{"compound": "Ba3Y2OsO9", "space_group": "P-3m1", "method": "r2SCAN", "average osmium spin moment with its induced spin polarisation included [μ_B]": 1.97}
{"compound": "Sc2Co2Cu", "space_group": "P4/mbm", "method": "r2SCAN", "average cobalt spin moment with its induced spin polarisation included [μ_B]": 0.74}
{"compound": "CsCoScTe₃", "space_group": "Cmcm", "method": "r2SCAN", "average cobalt spin moment with its induced spin polarisation included [μ_B]": 2.73}
{"compound": "FeCo2Al4", "space_group": "I4/mmm", "method": "r2SCAN", "average iron spin moment with its induced spin polarisation included [μ_B]": 1.09, "average cobalt spin moment with its induced spin polarisation included [μ_B]": 0.65}